the reaction Mo(C6H6)(CO)3* → Mo(C6H6)(CO)2* + CO* on Mo(110) precovered with 9.1 NH per nm², 1.75 nm² cell by optB88-vdW//rev-vdW-DF2 (remark: the same calculation in rev-vdW-DF2 missed its lab check on clean surfaces' barriers; the barrier may be too high, as the path starts above the reactants' lowest state; counts from the reactant's rearranged layer; the top may be too high, as its layer is in a higher form than the reactant's) → energy of the transition state relative to the gas-phase reactant -2.29 eV, energy of the transition state less that on the clean surface, both relative to the gas 2.28 eV
reaction N2H4* → NH2NH* + H* on Ru(10-15) precovered with 1.2 DMBD per nm², 1.69 nm² cell, dmbd: 2,3-dimethylbutadiene by RPBE//rev-vdW-DF2 (remark: any barrier to entering the layer is left out) → energy of the transition state relative to the gas-phase reactant -0.24 eV
HCOOH* → COOH* + H* on Ir(111) precovered with 3.9 CO/nm², 1.03 nm² cell by optB88-vdW//rev-vdW-DF2 (remark: the same calculation in rev-vdW-DF2 missed its lab check on clean surfaces' barriers; any barrier to entering the layer is left out) → energy of the transition state relative to the gas-phase reactant 0.14 eV